Compound, Space group, Theory, Result, experiment
Sc2CuSi3, Fmmm, DFT-r2SCAN, density 4.00 g/cm³; energy above competing phases 17 meV/atom; cohesive energy 4.97 eV/atom; states at Fermi level 0.29 per eV per atom, -
tetragonal AlO4Ru, I41md, DFT-r2SCAN, density 5.44 g/cm³; energy above competing phases -11 meV/atom; cohesive energy 5.53 eV/atom, -
monoclinic MoO2V, Pc, r2SCAN+U, density 5.89 g/cm³; energy above competing phases 243 meV/atom, -
Sb4Te5Se, P2/m, r2SCAN+rVV10, density 6.25 g/cm³; energy above competing phases 1 meV/atom; cohesive energy 2.80 eV/atom, -
orthorhombic CoP, -, r2SCAN+rVV10, density 6.65 g/cm³; cohesive energy 4.80 eV/atom; states at Fermi level 0.308 per eV per atom, density = 6.24 g/cm³ (MnP type)
cubic BN26Y27, Fm-3m, r2SCANh, density 5.79 g/cm³; energy above competing phases 54 meV/atom, -
orthorhombic CHfNb, Pmn21, DFT-r2SCAN, density 10.35 g/cm³; energy above competing phases 102 meV/atom; cohesive energy 7.44 eV/atom; states at Fermi level 0.35 per eV per atom, -
orthorhombic Rh3TiZn2, Cmmm, r2SCAN+rVV10, density 9.98 g/cm³; energy above competing phases -5 meV/atom; cohesive energy 5.03 eV/atom; states at Fermi level 0.26 per eV per atom, -